First-principles data

| Compound | Symmetry | System | Method | Result |
|---|---|---|---|---|
| MoPt2Ag | P4/mmm | neutral Ag-on-Mo antisite, 32-atom cell, from the pure elements | GGA-PBEsol | formation energy 1.94 eV |
| intermetallic YCu4Al2 | #139 | - | r²SCAN | reflectance at 589 nm 51.72 %; refractive index at 589 nm 2.841; extinction coefficient at 589 nm 2.964; refractive index at 193 nm 1.141; extinction coefficient at 193 nm 1.962 |